* VNi2Si (space group P21/m): r2SCAN meta-GGA avg. NN distance at the Si site (11 neighbors) 2.490 Å
* V2Pt3 (space group Cmcm), on the lattice of V2Ni3: DFT (PBEsol) Debye temperature (elastic) 526.1 K
* Li2SnGeSe4 (space group I-42m): DFT (PBEsol) lowest optical-branch frequency at the BZ center (negative for an imaginary mode) -56.79 cm-1, ⟨ε∞⟩ 11.79, direction-averaged n(0) 3.433
* zircon lutetium orthovanadate, -0.5% uniaxial strain along [110]: DFT (PBEsol) (remark: doubtful) directionally averaged hole effective mass (harmonic mean) 6.741 m0
* VZrCN (space group P4mm): r2SCAN meta-GGA mass density 6.401 g/cm3, mean nearest-neighbour (NN) spacing 2.084 Å, a-axis length 3.140 Å, cell parameter along the c axis 8.852 Å, avg. NN distance at the V site (6 neighbors) 2.189 Å
* Sc4RuFe (space group I422), at 4 GPa: PET-OMat-S (machine-learned potential) cell volume per atom 18.5 Å3/atom
* V4ZnC2As (space group P-6m2): HSE12s cell volume per atom 11.6 Å3/atom
* NiAg8In5 (space group Amm2): SOGGA electronic density of states near the Fermi level (within about 0.4 eV) 0.333 states/eV per atom
* CaTl2Bi2 (space group Cmcm): HSE06 hybrid DFT total energy with respect to the P63/mmc structure -71.33 meV atom⁻¹
* In4GaN4As (space group I-4m2): GFN1-xTB (tight binding) cell volume per atom 17.9 Å3/atom
* Hf3CoNi2Si3 (space group P3m1), +4.5% uniaxial strain along [0001]: WC electronic density of states near the Fermi level (within about 0.2 eV) 0.650 states/eV per atom
* RhIn2 (space group Fm-3m): SCAN electronic density of states near the Fermi level (within about 0.2 eV) 0.497 states/eV per atom, average band velocity magnitude at EF 8.762 10⁵ m/s